First-principles data

YGa2ScN4 in P3m1 by PBEsol => cell parameter a 3.389 Å, length of lattice vector c 10.96 Å, theoretical density 5.015 g/cm³, nearest-neighbor distance averaged over all atoms 2.013 Å, mean bond length at the Sc site for 4-fold coordination 2.088 Å
NiO in R-3m, V_{Ni}[0] center, simulation box of 28 atoms by PBEsol => total spin moment per cell 0.000 Bohr magnetons, max. atomic spin moment m_s 1.265 Bohr magnetons
W2MoGe2Si4 in Cm, neutral N interstitial, 27-atom cell, from the pure elements by PET-OMat-S (machine-learned potential) => E_f 2.61 eV
α-TiNBr, isolated sheet, 2 layers thick by PBE+D3(BJ) => valence band maximum below the vacuum level 6.24 eV
ZrSnS2Se2 in Pm by r2SCAN (remark: doubtful: it includes the strain energy of another functional's geometry) => heat of formation -1.02 eV atom⁻¹
AlInGa2SbAs3 in Pm by revPBE+D3(BJ) => heat of formation -0.18 eV atom⁻¹
Sc2OSeTe in R3m, (11-20) surface plane, 3.7 Å slab by PBE => valence band maximum below the vacuum level 5.57 eV
L1₁-ordered PtCu, V_{Pt}[0] center, Pt-rich environment, 32 atoms per supercell by PBE => E_f 1.83 eV
BaCaZr2O6 in P4/mmm by LDA => mean atomic volume 13.7 Å³/atom
rutile GeO2 in P42/mnm, (100) surface, 4.4 Å film by PBE0@PBE => valence band maximum below the vacuum level 10.38 eV
Au5Cd8 in I-43m by PBE (remark: doubtful) => electronic DOS in a window of about ±0.4 eV centered on the Fermi energy 0.226 states/eV per atom
MgLa2Ni2 in P4/mbm, V_{Ni}[0] center, simulation box of 30 atoms by PBEsol => electronic DOS in a window of about ±0.4 eV centered on the Fermi energy 0.758 states/eV per atom
Cs2BiSbO4 in C2, N_{O} center (next to 1 Sb), N doping level: 12.5% by PBEsol => computed widest gap in the density of states around E_F 1.647 eV, computed gap between the highest occupied and lowest unoccupied levels 0.338 eV
CoRh2Al3 in P-3m1 by SevenNet-0 (machine-learned potential) => transverse sound velocity v_t of the polycrystalline aggregate 2.317 km s⁻¹, θ_D from elastic constants 331.9 K
HfZrCN in P3m1 by LDA => electronic DOS in a window of about ±0.4 eV centered on the Fermi energy 0.325 states/eV per atom
WNbS3Te in P3m1, Ta_{Nb} center, 1-in-4 replacement by r2SCAN+rVV10 (remark: doubtful: it includes the strain energy of another functional's geometry) => energy of substitution 0.12 eV
ZrO2 in P4_2/nmc by PBE (remark: doubtful) => cell parameter a 3.621 Å, length of lattice vector c 5.283 Å; vs experimental value: a = 5.11 Å (tetragonal, face-centred fluorite-type cell)
ordered Sn0.125Si0.375Ge0.5 in Amm2, Sb_{Ge} center (next to 2 Si and 2 Sn), doped with 6.25% antimony and biaxially strained by +2.4% in the (001) plane by PBEsol => cell parameter a 4.105 Å, lattice parameter b 8.238 Å, length of lattice vector c 11.20 Å, doped-site bond distance d_avg, averaged over the 4 nearest neighbours 2.667 Å, atomic volume change ΔΩ/Ω_0 0.648 %
wurtzite AlP, (11-20) surface plane, 9.7 Å slab by PBEsol => computed band-gap energy 1.80 eV; vs experimental value: bulk AlP (phase not stated): band gap 2.45 eV (approximate)
Ge3Si3N8 in P-6 by HSEsol => computed widest gap in the density of states around E_F 4.393 eV, computed gap between the highest occupied and lowest unoccupied levels 4.393 eV
Ge3C in P-6m2 by r2SCAN => electronic DOS in a window of about ±0.4 eV centered on the Fermi energy 0.134 states/eV per atom
Ti8C5 in R-3m, V_{Ti}[0] center (3-fold site), Ti-rich environment, 26 atoms per supercell by r2SCAN+D3(BJ) => E_f 4.91 eV
TiW in Cmmm, (010) surface plane, 6.8 Å slab by PBE => WF 4.66 eV
PtS2 in P-3m1, isolated sheet, 4 layers thick by LDA => conduction band minimum below the vacuum level 5.11 eV
rhombohedral Bi in R-3m, (0001) surface plane, 7.7 Å slab by PET-MAD-S 1.6 (machine-learned potential) => surface energy per unit area 0.16 J/m²; vs experimental value: Bi (phase not stated): mean surface energy 0.5 J/m² (513 K)
Pt3Se5S in R3, isolated sheet, number of layers: 1 by PBE+D3(BJ) (remark: doubtful) => conduction band minimum below the vacuum level 4.45 eV
ordered Hf0.5Zr0.5Se2 in P2/m by rSCAN (remark: doubtful: it includes the strain energy of another functional's geometry) => mixing enthalpy with respect to P-3m1 HfSe2 and P-3m1 ZrSe2 0.348 meV atom⁻¹
ZnSiO3 in R32, Ga_{Si} center, 1-in-8 replacement by PBE (remark: doubtful) => total spin moment per cell 0.218 Bohr magnetons, max. atomic spin moment m_s 0.019 Bohr magnetons
TiSi in Cmmm, In substituting for Si, under +0.8% of biaxial strain in the (010) plane, 1 in 16 by PBEsol => electronic DOS in a window of about ±0.4 eV centered on the Fermi energy 0.615 states/eV per atom
chalcopyrite CdGeAs2 in I-42d by SevenNet-0 (machine-learned potential) => mean atomic volume 26.4 Å³/atom
CoNiGeSi in Pmn21 by PBE => electronic DOS in a window of about ±0.2 eV centered on the Fermi energy 0.363 states/eV per atom
Sn6Ge5Si in P1, H_{i}[0] center, 24-atom supercell, referenced to the pure elements by r2SCAN => E_f 1.25 eV